{"formula": "Ru6Al4SiGe", "sg": "C2/m, no. 12", "xc": "GGA-PBEsol", "589 nm reflectivity [%]": 31.89, "n(589 nm)": 2.754, "extinction coefficient κ (λ = 589 nm)": 1.442, "n(193 nm)": 2.851, "extinction coefficient κ (λ = 193 nm)": 1.554}
{"formula": "GeCl3", "sg": "R-3, no. 148", "case": "at 3 GPa", "xc": "GW (G0W0@HSE06)", "remark": "doubtful: the result may owe much to the strain of another method's geometry", "589 nm reflectivity [%]": 7.755, "n(589 nm)": 1.772, "n(193 nm)": 2.102, "extinction coefficient κ (λ = 193 nm)": 0.000}
{"formula": "HfZr2Pd4As4", "sg": "Pm", "xc": "TPSS", "589 nm reflectivity [%]": 51.83, "n(589 nm)": 3.697, "extinction coefficient κ (λ = 589 nm)": 2.939, "n(193 nm)": 1.907, "extinction coefficient κ (λ = 193 nm)": 2.028}
{"formula": "Cd2SnSSe2", "sg": "P-3m1, no. 164", "xc": "r²SCAN", "589 nm reflectivity [%]": 51.16, "n(589 nm)": 3.076, "extinction coefficient κ (λ = 589 nm)": 2.929, "n(193 nm)": 0.984, "extinction coefficient κ (λ = 193 nm)": 1.751}
{"formula": "AgCu2S2O10", "sg": "C2/m, no. 12", "xc": "GGA-PBEsol", "remark": "doubtful: two programs disagree under PBEsol", "589 nm reflectivity [%]": 10.47}
{"formula": "Sr2FeZnO6", "sg": "Fm-3m, no. 225", "case": "at 9 GPa", "xc": "GGA-PBEsol", "589 nm reflectivity [%]": 36.52, "n(589 nm)": 3.195, "extinction coefficient κ (λ = 589 nm)": 1.592, "n(193 nm)": 1.576, "extinction coefficient κ (λ = 193 nm)": 0.266}
{"formula": "B11 TiAu", "sg": "P4/nmm", "case": "+3% biaxial strain in the (110) plane", "xc": "GGA-PBEsol", "589 nm reflectivity [%]": 57.58, "n(589 nm)": 3.218, "extinction coefficient κ (λ = 589 nm)": 3.543, "n(193 nm)": 1.383, "extinction coefficient κ (λ = 193 nm)": 2.281}
{"formula": "ordered AlP0.4As0.6", "sg": "I-4m2, no. 119", "case": "at 2 GPa", "xc": "RS-DDH", "589 nm reflectivity [%]": 23.85, "n(589 nm)": 2.909, "extinction coefficient κ (λ = 589 nm)": 0.000, "n(193 nm)": 2.103, "extinction coefficient κ (λ = 193 nm)": 3.089}